First-principles data

Formula & Space group & Case & Theory & Remark & Result \\
\hline
Ti$_{5}$TaAl$_{2}$C$_{4}$ & P3m1, #156 & - & HSE12s & - & DOS near E$_{F}$ (about ±0.4 eV) 0.253 states/eV per atom \\
Sr$_{2}$CaIn$_{3}$Bi$_{6}$ & C2/m, #12 & +4.5% shear strain between [001] and [010] & WC & - & DOS near E$_{F}$ (about ±0.4 eV) 0.469 states/eV per atom \\
VCr$_{3}$ & Fm$\bar{3}$m, #225 & - & vdW-DF3-opt2 & - & DOS near E$_{F}$ (about ±0.4 eV) 0.604 states/eV per atom; alloy formation energy referenced to the Im$\bar{3}$m phases of vanadium and chromium -68.42 meV/atom \\
Ta$_{2}$MoWS$_{8}$ & P1, #1 & - & optB88-vdW & doubtful: the cells may differ in a second way, such as a distortion that only some of them made, so their differences needn't come from the stated change & DOS near E$_{F}$ (about ±0.4 eV) 0.450 states/eV per atom \\
ScVF6 & Fm-3m & - & r2SCAN+SOC & doubtful: the run may have ended in a false, metastable or unconverged electronic or spin state & DOS near E$_{F}$ (about ±0.4 eV) 0.498 states/eV per atom \\
Cd$_{3}$HgSb$_{4}$As$_{4}$ & R3m, #160 & +1.5% biaxial strain in the (0001) plane & DFT-PBEsol & - & DOS near E$_{F}$ (about ±0.4 eV) 0.392 states/eV per atom; mean biaxial stress (tension positive) 1.209 GPa \\
Al5InAs6 & P-31m & -3% uniaxial strain along [1-100] & hybrid DFT (HSE06) & - & DOS near E$_{F}$ (about ±0.4 eV) 0.224 states/eV per atom; E(ε) − E(0) 5.691 meV/atom; stress along the uniaxial loading direction (positive for tension) -3.050 GPa \\
Hf$_{2}$ZrTa$_{3}$Cu$_{2}$ & I4mm, #107 & - & r2SCAN+SOC & - & DOS near E$_{F}$ (about ±0.4 eV) 0.891 states/eV per atom; E$_{mix}$ (ref. HfZr$_{2}$Cu and HfTa$_{2}$Cu, both P4/mmm) 32.64 meV/atom \\
CaAg$_{2}$Se$_{4}$ & I4$_{1}$/a, #88 & - & WC & - & DOS near E$_{F}$ (about ±0.4 eV) 0.394 states/eV per atom \\
AlIn2As3 & P6322 & - & DFT-PBEsol & - & DOS near E$_{F}$ (about ±0.4 eV) 0.392 states/eV per atom; highest zone-center phonon frequency of the computed cell 205.2 cm^-1; E$_{mix}$ (ref. AlAs and InAs, both P63/mmc) 53.38 meV/atom \\
Mg$_{10}$GdY & C2/m, #12 & - & PBEsol+U & - & DOS near E$_{F}$ (about ±0.4 eV) 0.619 states/eV per atom; spin polarization near E$_{F}$ -0.12 %; maximum local spin moment 7.091 μ_B \\
TiV$_{3}$Rh$_{2}$Pt$_{2}$ & Fmmm, #69 & - & DFT (r2SCAN) & - & DOS near E$_{F}$ (about ±0.4 eV) 0.946 states/eV per atom; highest zone-center phonon frequency of the computed cell 304.9 cm^-1; E$_{mix}$ (ref. V$_{2}$RhPt and Ti$_{2}$RhPt, both P4/mmm) 18.51 meV/atom \\
AuAsS & Pnma & - & TM & - & DOS near E$_{F}$ (about ±0.4 eV) 0.123 states/eV per atom \\
Ti$_{2}$Rh$_{4}$SiGe & Cmmm, #65 & - & LDA (VWN) & - & DOS near E$_{F}$ (about ±0.4 eV) 0.564 states/eV per atom \\
CoPt$_{4}$ & I4/m, #87 & - & HSEsol & - & DOS near E$_{F}$ (about ±0.4 eV) 0.461 states/eV per atom; spin polarization near E$_{F}$ -31.77 %; maximum local spin moment 2.464 μ_B \\
HfZrVN$_{3}$ & P$\bar{6}$m2, #187 & - & DFT (r2SCAN) & - & DOS near E$_{F}$ (about ±0.4 eV) 0.520 states/eV per atom \\
NbMoS$_{4}$ & Pm, #6 & - & rVV10 & - & DOS near E$_{F}$ (about ±0.4 eV) 0.560 states/eV per atom; highest zone-center phonon frequency of the computed cell 374.9 cm^-1 \\
AlB$_{5}$P$_{5}$As & Pm, #6 & -1% uniaxial strain along [010] & DFT (r2SCAN) & - & DOS near E$_{F}$ (about ±0.4 eV) 0.059 states/eV per atom; E(ε) − E(0) 1.299 meV/atom; stress along the uniaxial loading direction (positive for tension) -2.857 GPa \\
CoRh$_{3}$O$_{8}$ & R$\bar{3}$m, #166 & - & vdW-DF-cx & - & DOS near E$_{F}$ (about ±0.4 eV) 0.866 states/eV per atom; spin polarization near E$_{F}$ -12.74 %; maximum local spin moment 0.554 μ_B \\
VRuIr$_{2}$O$_{8}$ & Immm, #71 & - & SCAN & - & DOS near E$_{F}$ (about ±0.4 eV) 0.406 states/eV per atom; spin polarization near E$_{F}$ 15.61 %; maximum local spin moment 1.151 μ_B \\
Y6SnGeC2 & Fm-3m & - & WC & - & DOS near E$_{F}$ (about ±0.4 eV) 0.413 states/eV per atom \\
Mn$_{2}$OsC$_{6}$As$_{6}$ & P$\bar{3}$1m, #162 & - & r2SCAN+SOC & - & DOS near E$_{F}$ (about ±0.4 eV) 0.138 states/eV per atom; maximum local spin moment 4.239 μ_B; largest orbital moment magnitude on any atom 0.027 μ_B \\
Ag4Al & I4/m & - & DFT-PBEsol & - & DOS near E$_{F}$ (about ±0.4 eV) 0.272 states/eV per atom; highest zone-center phonon frequency of the computed cell 248.1 cm^-1 \\
Nb$_{3}$MoS$_{5}$Se$_{3}$ & P3m1, #156 & - & optB86b-vdW & - & DOS near E$_{F}$ (about ±0.4 eV) 0.564 states/eV per atom \\
Ca3GaO & Pm-3m & - & hybrid DFT (HSE06) & - & DOS near E$_{F}$ (about ±0.4 eV) 0.461 states/eV per atom \\
Pt4Si3Ge5 & P-43m & - & DFT-PBEsol & - & DOS near E$_{F}$ (about ±0.4 eV) 0.368 states/eV per atom; highest zone-center phonon frequency of the computed cell 307.7 cm^-1 \\
Ti$_{6}$Zn$_{2}$Al$_{3}$In & I4mm, #107 & - & r2SCAN+SOC & - & DOS near E$_{F}$ (about ±0.4 eV) 0.817 states/eV per atom \\
WMo$_{2}$Ru$_{2}$ & Fmm2, #42 & - & r2SCAN+rVV10 & - & DOS near E$_{F}$ (about ±0.4 eV) 0.872 states/eV per atom \\
Zr$_{2}$ZnN & C2/m, #12 & - & r2SCAN+SOC & - & DOS near E$_{F}$ (about ±0.4 eV) 0.440 states/eV per atom \\
BaScAs & P4/nmm, #129 & - & hybrid DFT (HSE06) & - & DOS near E$_{F}$ (about ±0.4 eV) 0.572 states/eV per atom \\
YTiBr6 & R3 & - & r2SCAN+D3(BJ) & doubtful: the run may have ended in a false, metastable or unconverged electronic or spin state & DOS near E$_{F}$ (about ±0.4 eV) 0.361 states/eV per atom; spin polarization near E$_{F}$ 99.97 % \\
Pd$_{8}$NiPt & Cmmm, #65 & - & optB86b-vdW+SOC & - & DOS near E$_{F}$ (about ±0.4 eV) 1.598 states/eV per atom; maximum local spin moment 0.782 μ_B; largest orbital moment magnitude on any atom 0.118 μ_B \\